Simulation summary

Calculations on In2BiSe (R-3m) with HSE06 yield a calculated E_gap of 0.0 eV.

With HISS, we obtain for In5GaAsP3Sb2 (P1) a calculated E_gap of 1.0 eV.

With PBEsol+SOC, we obtain for LiSbTe2 (No. 166) a calculated E_gap of 0.5 eV.

Calculations on Ga5B3P8 (No. 160) (keeping the Ga5B3As8 lattice) with HSE06 yield a calculated E_gap of 1.4 eV.